compound & space group & case & method & volume [Å³ per atom] \\
\hline
ZnYGaSn & Pmmm & - & MACE-MPA-0 (machine-learned potential) & 21.2 \\
MgZr$_2$Rh & P4mm & +1.5% uniaxial strain along [110] & r2SCAN & 19.8 \\